First-principles data

compound, symmetry, system, functional, remark, result
B8 AlAs, -, -1% equibiaxial strain in (0001), r2SCAN+D3(BJ), -, "density of states within about 0.2 eV of the Fermi level 0.170 states/eV per atom; mean Fermi velocity 6.663 10⁵ m/s; energy relative to the unstrained cell 1.841 meV/atom; mean in-plane stress, positive in tension -1.697 GPa"
Au-Zn compound Au5Zn3, P4/mmm, -, r2SCAN+SOC, -, density of states within about 0.2 eV of the Fermi level 0.230 states/eV per atom
Mn-Os-Ga compound MnOs6Ga, P-6m2, constrained to the MnNi6Ga lattice, r²SCAN, -, density of states within about 0.2 eV of the Fermi level 0.771 states/eV per atom
ordered Pd2AgZn0.5Cd0.5, P4/mmm, -, optB86b-vdW, -, density of states within about 0.2 eV of the Fermi level 0.261 states/eV per atom
In3P2Sb, I4/mmm, -, HISS, -, density of states within about 0.2 eV of the Fermi level 0.368 states/eV per atom
Y3IrAl3SnGe, P-6, +1.5% uniaxial strain along [11-20], r2SCAN+SOC, -, density of states within about 0.2 eV of the Fermi level 0.260 states/eV per atom
Na-Zn-Sn compound Na6ZnSn2, C2/m, -, revTPSS, -, density of states within about 0.2 eV of the Fermi level 0.101 states/eV per atom
CuAs2PtO6, R3, -, PBEsol, -, density of states within about 0.2 eV of the Fermi level 0.476 states/eV per atom; spin polarisation near the Fermi level -62.40 %; largest spin moment on one atom 0.489 μB
Ti-Mn-Pt-In compound TiMnPtIn, F-43m, -, r2SCAN+SOC, doubtful, "density of states within about 0.2 eV of the Fermi level 1.133 states/eV per atom; largest spin moment on one atom 3.639 μB; largest orbital moment on one atom, in size 0.072 μB"
Nb2CSe2, R-3m, -, r²SCAN, "doubtful: the average over energy may be far from the value at the Fermi level itself, and can even change the other way", density of states within about 0.2 eV of the Fermi level 0.217 states/eV per atom
HfZrCdC (hafnium zirconium cadmium carbide), Amm2, -, PBEsol, -, density of states within about 0.2 eV of the Fermi level 0.374 states/eV per atom
SnIn4C2Se, P-6m2, -, HSE06, -, density of states within about 0.2 eV of the Fermi level 0.120 states/eV per atom